Simulation summary

compound, symmetry, system, functional, ionization potential (IP) [eV], expt.
orthorhombic Ba2SrAs4 (barium strontium arsenide), "Fdd2, orthorhombic", "(100)-oriented surface, outermost layer As, subsurface As and Ba2Sr, from the bulk band edges", r2SCAN+rVV10, 3.38, -
monoclinic SnTe2S6(100) surface, "C2/m, monoclinic", "outermost layer Te, subsurface 2 S, from the bulk band edges", r2SCAN+rVV10, 5.45, -
triclinic Cu2ZnSnSe3S(1-10) surface, "P1, triclinic", "outermost layer CuSnSeS, subsurface CuSe, from the bulk band edges", hybrid DFT (HSE06), 5.46, -
monoclinic NaAuS4O14(010) surface, "P2_1/c, monoclinic", "outermost layer O, subsurface O, S and 2 O, from the bulk band edges", hybrid DFT (HSE06), 10.33, -
molysite (iron(III) chloride), "R-3, rhombohedral", "(10-17)-oriented surface, outermost layer Cl, subsurface Cl and Fe, from the bulk band edges", r2SCAN+U+rVV10, 8.06, -
cubic Ag3Sn2Ge3P6(211) surface, "I-43m, cubic", "outermost layer Ag, subsurface 2 Sn, from the bulk band edges", DFT (r2SCAN), 5.05, -
orthorhombic copper indium disulfide(100) surface, "Pna2_1, orthorhombic", "outermost layer CuInS, subsurface S, from the bulk band edges", DFT (r2SCAN), 5.15, CuInS2 (I-42d): ionisation energy = 5.05 eV
monoclinic Cu3GaAl2Se6 (copper gallium aluminum selenide), "C2, monoclinic", "(001)-oriented surface, outermost layer CuGaSe2, subsurface CuAlSe2 and CuGaSe2, from the bulk band edges", DFT (r2SCAN), 5.16, -
tetragonal ordered Mg0.5Zn0.5O(101) surface, "I-42d, tetragonal", "outermost layer half a plane of O, subsurface Mg, O and Zn, from the bulk band edges", DFT (r2SCAN), 6.19, -
monoclinic Sb2F7(011) surface, "P2_1/m, monoclinic", "outermost layer 2 F, subsurface F, from the bulk band edges", r2SCAN+rVV10, 8.61, -
tetragonal Mg30CdZnO32 (magnesium cadmium zinc oxide), "P4/mmm, tetragonal", "(100)-oriented surface, outermost layer Mg6CdZnO8, subsurface Mg8O8, from the bulk band edges", hybrid DFT (HSE06), 5.35, -
monoclinic BiMnO(PO4), "P2_1/c, monoclinic", "(010)-oriented surface, outermost layer O, subsurface O, from the bulk band edges", r2SCAN+U, 6.70, -
cubic Na3SbO3(110) surface, "I-43m, cubic", "outermost layer 2 Na, subsurface 2 O, from the bulk band edges", DFT (r2SCAN), 4.04, -
orthorhombic YZr2F11 (yttrium zirconium fluoride), "Ibam, orthorhombic", "(112)-oriented surface, outermost layer half a plane of F, subsurface F, from the bulk band edges", hybrid DFT (HSE06), 12.18, -
PbF2, Fm-3m, "(331) surface, ending in F over Pb, from the bulk band edges", DFT (r2SCAN), 6.72, -
monoclinic LaY3O6 (lanthanum yttrium oxide), "C2, monoclinic", "(20-1)-oriented surface, outermost layer YO3, subsurface 2 La, from the bulk band edges", DFT (r2SCAN), 4.61, -
21R-carborundum(11-20) surface, -, "outermost layer SiC, subsurface SiC, from the bulk band edges", hybrid DFT (HSE06), 6.50, "SiC (cubic, F-43m): ionisation energy = 7 eV (photoemission threshold)"
SrRh2F11, I4/mcm, "(110) surface, ending in RhF4 over F, from the bulk band edges", hybrid DFT (HSE06), 6.53, -
cubic cesium hexanitrocobaltate(III), "Fm-3, cubic", "(100)-oriented surface, outermost layer half a plane of Cs, subsurface 2 O, from the bulk band edges", r2SCAN+U, 5.65, -
monoclinic Y(SeO3)F(100) surface, "P2_1/m, monoclinic", "outermost layer F, subsurface Se, from the bulk band edges", hybrid DFT (HSE06), 8.52, -
triclinic C16H14FeN6S4(011) surface, "P-1, triclinic", "outermost layer S, subsurface C, H, HS, H, N, C, C2H, H, N and C4H, from the bulk band edges", hybrid DFT (HSE06), 5.80, -
Si2BAs, I-42d, "(101) surface, ending in half a plane of Si over As, from the bulk band edges", DFT (r2SCAN), 4.93, -
skutterudite iridium triphosphide(110) surface, -, "outermost layer 2 P, subsurface Ir2P2, from the bulk band edges", hybrid DFT (HSE06), 4.81, -
Ca3CuIrO6, C2/c, "(11-1) surface, ending in Ca over CaO2, from the bulk band edges", hybrid DFT (HSE06), 3.70, -
Al6Ge5, R-3c, "(10-11) surface, ending in Al over Al and Ge, from the bulk band edges", hybrid DFT (HSE06), 4.64, -
triclinic C20H26O16Zn2(1-10) surface, "P-1, triclinic", "outermost layer CH2O (out of CH3O2), subsurface C2H2, from the bulk band edges", r2SCAN+rVV10, 6.13, -
triclinic Ce3CI5(011) surface, "P-1, triclinic", "outermost layer I, subsurface I, I, Ce, Ce and CeI, from the bulk band edges", DFT (r2SCAN), 4.03, -
rhombohedral Li2Ta4O11 (lithium tantalum oxide), "R-3c, rhombohedral", "(01-12)-oriented surface, outermost layer half a plane of Li, subsurface O, from the bulk band edges", DFT (r2SCAN), 8.61, -
cubic BaSrMnWO6(100) surface, "F-43m, cubic", "outermost layer O, subsurface BaSr, from the bulk band edges", hybrid DFT (HSE06), 3.85, -
tetragonal AgCuHgSiS4(112) surface, "I-4, tetragonal", "outermost layer half a plane of S, subsurface 2 S, from the bulk band edges", DFT (r2SCAN), 5.58, -
orthorhombic zinc diselenite(110) surface, "Pbcn, orthorhombic", "outermost layer O, subsurface Zn, from the bulk band edges", hybrid DFT (HSE06), 7.46, -
monoclinic Sc2CrF8 (scandium chromium fluoride), "C2/m, monoclinic", "(111)-oriented surface, outermost layer F, subsurface F and F, from the bulk band edges", hybrid DFT (HSE06), 6.00, -